When a NiNb₂Si₂(112̄) slab in No. 12 (treated as non-magnetic) is calculated with r2SCAN meta-GGA, the E_surf is 2.43 J/m².
When a ZnBaSb₂(101) slab in No. 139 is calculated with r2SCAN meta-GGA, the E_surf is 0.47 J/m².
We ran r2SCAN+rVV10 on a Hg₂GeSiAs₄(102) slab in No. 82 and found that its E_surf is 0.67 J/m².
We ran r2SCAN+rVV10 on a PdS₂Cl₆(011̄) slab in No. 2 and found that its E_surf is 0.15 J/m².
When a HfY₃N₄(311̄) slab in No. 12 is calculated with r2SCAN meta-GGA, the E_surf is 1.24 J/m².
When a BaTeS₃(010) slab in No. 62 is calculated with r2SCAN+rVV10, the E_surf is 0.40 J/m².
When an InRhHo₄(110) slab in No. 216 is calculated with r2SCAN meta-GGA, the E_surf is 1.26 J/m².
We ran r2SCAN+U on the (101) surface of BiCrO3 in Pnma and found that its E_surf is 1.11 J/m².
We ran DFT (PBEsol) on an In₂BaGe₂(202̄1) slab in No. 164 and found that its E_surf is 0.57 J/m².
We ran r2SCAN meta-GGA on the (001) surface of Mg2Ge2SbP3 in C2 (remark: may be polar) and found that its E_surf is 0.80 J/m².
We ran r2SCAN meta-GGA on a VBiPbO₅(001) slab in No. 12 and found that its E_surf is 0.51 J/m².
We ran r2SCAN+rVV10 on a Sn₂CdBeAs₄(112) slab in No. 121 (remark: may be polar) and found that its E_surf is 0.93 J/m².
When the (113) surface of Sc5MgIn2 in P4/mmm is calculated with r2SCAN meta-GGA, the E_surf is 1.26 J/m².
When a W₇Ta(101) slab in No. 123 is calculated with r2SCAN meta-GGA, the E_surf is 3.86 J/m².
When the (010) surface of SrMgF4 in Cmc21 is calculated with r2SCAN meta-GGA, the E_surf is 0.46 J/m².
When a Bi₂Pb₂Ba(112) slab in No. 139 is calculated with r2SCAN+rVV10, the E_surf is 0.38 J/m².